crystal; functional; Al-N bond length to the leaving ligand in the reactant [Å]; total Mayer-Wiberg bond order to the leaving ligand; k_rel (relaxed force constant) of the bond undergoing dissociation [N/m]; atoms-in-molecules (AIM) charge on the leaving ligand in the reactant [e]; bond snapping energy (electronic, unrelaxed fragments) [kJ mol⁻¹]
gas-phase reaction AlH(NMe2)2 → AlH(NMe2) + NMe2; PBE0-D3(BJ); 1.777; 0.90; 376; -0.80; 379
gas-phase reaction Al(NCO)3 → Al(NCO)2 + NCO; PBE0-D3(BJ); 1.743; 0.77; 414; -0.84; 518
the gas-phase reaction AlMe3(NHMe2) → AlMe3 + HNMe2; PBE0-D3(BJ); 2.073; 0.39; 103; 0.02; 148